DFT-r2SCAN run on monoclinic AlAg (P2_1/m) finished: absorption of a small sphere in water (400 to 700 nm) = 9.1 μm²/μm³, absorption of a small sphere in water (700 to 1350 nm) = 3.7 μm²/μm³
DFT-r2SCAN run on orthorhombic Al2CuNi3 (Cmmm) finished: width of hyperbolic range = 0.00 eV, mean interband ε2 from 800 to 2500 nm = 39